Task: estimate the DFT-r2SCAN result for NaRuPb₂O₆ (P2₁/c, monoclinic).
Answer: density of states within about 0.4 eV of the Fermi energy 0.210 states/eV per atom, spin polarization P close to the Fermi level -0.77 % and largest on-site spin moment 1.205 μ_B

Task: estimate the DFT-PBEsol result for a V_Ga (q = 0) center (next to 4 N) in Ga₃Al₃N₄As₂ (P3m1, trigonal) (36-atom simulation cell).
Answer: density of states within about 0.4 eV of the Fermi energy 0.101 states/eV per atom

Task: estimate the r2SCAN+SOC result for La₂Rh₃ZnP₄ (P4̄m2, tetragonal).
Answer: density of states within about 0.4 eV of the Fermi energy 0.351 states/eV per atom

Q: What does DFT-HSE06 give for a Ga_Zn (q = 0) center in Ti₂ZnGa (P4/mmm, tetragonal) (32-atom simulation cell)?
A: The density of states within about 0.4 eV of the Fermi energy is 0.582 states/eV per atom.